First-principles data

With PBEsol, we obtain for LiNi2IO6 (space group R3) a formation energy of -0.85 eV per atom.

Calculations on BaMg8As6 (space group R-3, No. 148) with LDA (remark: doubtful: it includes the strain energy of another functional's geometry) yield a formation energy of -0.71 eV per atom.

With SevenNet-l3i5 (machine-learned potential), we obtain for InAuZrCl6 (space group P3m1) (remark: doubtful: it relaxed to a cell whose proportions differ from the given one's by over 8%) a formation energy of -1.20 eV per atom.

Calculations on HfMoCo4 (space group F-43m) with LDA (remark: doubtful: it includes the strain energy of another functional's geometry) yield a formation energy of -0.23 eV per atom.